Calculated properties

crystal & space group & functional & result \\
\hline
intermetallic Hf₃RhAu₂Al₃ & P6̄2m & DFT-r2SCAN & avg. Bader vol. (Hf) 14.3 Å³; avg. Bader vol. (Rh) 31.0 Å³; avg. Bader vol. (Au) 30.0 Å³; avg. Bader vol. (Al) 8.4 Å³ \\
ordered MgGeAs₁.₅P₀.₅ & C2 & DFT-r2SCAN & modulus of elasticity in shear 30.7 GPa; tensile modulus 79.2 GPa; Poisson's ratio ν 0.29; D_calc 3.89 g/cm³; bulk modulus B 62.1 GPa; A_U 0.86 \\
intermetallic Hf₂CuGa & Amm2 & DFT-r2SCAN & reflectivity for light of wavelength 450 nm 37 %; reflectivity for light of wavelength 550 nm 44 %; reflectivity for light of wavelength 633 nm 51 %; reflectivity for light of wavelength 650 nm 52 % \\
Ge1 Sc4 Se3 & Cmmm & DFT-r2SCAN & electron occupation of the 4p subshell per selenium atom 4.8; band center ε_4p − E_F of occupied Se states -4.98 eV \\
intermetallic Ca₃Au₂Zn₄ & C2/m & DFT-r2SCAN & volume-specific absorption cross-section σ_abs/V of a small sphere in H₂O (400–700 nm) 26 μm²/μm³; volume-specific absorption cross-section σ_abs/V of a small sphere in H₂O (700–1350 nm) 4.7 μm²/μm³ \\
SrFe₂F₆ (strontium iron fluoride) & C2/m & r2SCAN+U & total magnetic moment per atom 0.0 Bohr magnetons per atom \\
KNaHfS₃ (potassium sodium hafnium sulfide) & C2/m & DFT-r2SCAN & magnitude of the Hf quadrupole coupling constant 174 MHz; Hf NQR frequency ν_NQR (highest line) 37.2 MHz \\
Li2ThSb2 & P-3m1 & r2SCAN+rVV10 & E(VB) − E(VB−1) 0.00 eV \\
intermetallic CoPt₆Cu & P4/mmm & DFT-r2SCAN & calculated band gap E_g 0.0 eV \\
intermetallic AgZnAl₂ & R3̄m & DFT-r2SCAN & absorptive part of the interband relative permittivity at 3 eV 14; absorptive part of the interband relative permittivity at 5 eV 2.5 \\
intermetallic Zr₈FeRh₃ & C222 & DFT-r2SCAN & average iron spin moment with its induced spin polarisation included 2.3 Bohr magnetons \\
Ta₃AuC₂ (tantalum gold carbide) & P6₃/mmc & DFT-r2SCAN & perceptual lightness L* 81; a* value -1; b* coordinate in CIELAB colour space 8; CIELAB chroma 8 \\
AlB2-type scandium diboride & - & DFT-r2SCAN & C11 514 GPa; C12 46.7 GPa; C13 64.4 GPa; C33 397 GPa; C44 189 GPa \\
Na2 Ni1 O6 Te1 & P3̄1c & r2SCAN+U & distance to the convex hull 10 meV/atom; D_calc 4.71 g/cm³; heat of formation with spin-orbit effects included -1.411 eV/atom \\
ScInSnI6 & P312 & r2SCAN+rVV10 shifted to the HSE06 gap & long-wavelength refractive index 2.40; optical dielectric constant 5.77; refractive index n (λ = 589 nm) 2.69; Δn (long-wavelength limit) 0.085; optical birefringence at 589 nm 0.169; optical absorption edge at 1 μm⁻¹ (direct transitions only) 2.53 eV \\
Bi2 Cl1 In1 Se4 & C2/m & DFT-HSE06 & calculated band gap E_g 1.7 eV \\